DFT results

- Li1 N1 (Immm, No. 71): DFT (r2SCAN) heat of formation -0.39 eV/atom
- TiVGeC (P63mc): DFT (r2SCAN) heat of formation -0.71 eV/atom
- Hf2Ta2C3 (R-3m): DFT (LDA) heat of formation -0.86 eV/atom
- Bi1 Cr2 O8 Sc1 (F222, No. 22): r2SCAN+U heat of formation -2.10 eV/atom
- HfIrGe (Pnma): DFT (r2SCAN) heat of formation -0.90 eV/atom
- magnesite (MgCO3) (R-3c): r2SCAN+U heat of formation -2.30 eV/atom; vs expt.: formation enthalpy -1096 kJ/mol (298 K)
- AgScS2 (P-3m1): DFT (r2SCAN) heat of formation -1.43 eV/atom
- Bi2 La4 Sn1 (I-42d, No. 122): r2SCAN+rVV10 heat of formation -1.07 eV/atom
- L12 MnPt3: DFT (r2SCAN) heat of formation -0.52 eV/atom
- InBr2 (indium dibromide) (Pnna, No. 52): HSE06+D3 heat of formation -0.86 eV/atom
- Ba2GeTe2Se2 (P21/m): r2SCAN+rVV10 heat of formation -1.45 eV/atom
- Ga3 Mn2 (P4132, No. 213): DFT (r2SCAN) heat of formation -0.11 eV/atom
- Al1 Co2 Pa2 (P4/mbm, No. 127): DFT (r2SCAN) heat of formation -0.39 eV/atom
- ThPd (Cmcm): DFT (r2SCAN) heat of formation -0.76 eV/atom
- Ag1 Ga1 Te3 Zn1 (Cm, No. 8): HSEsol heat of formation -0.42 eV/atom
- Ge1 Mg2 N4 Si1 (Pmn21, No. 31): r2SCANh heat of formation -1.01 eV/atom